Calculated properties

- MoPt2 [#71], +1% (010) biaxial strain: optB88-vdW electronic density of states near the Fermi level (within about 0.2 eV) 0.624 states/eV per atom, mean Fermi speed 5.187 10⁵ m/s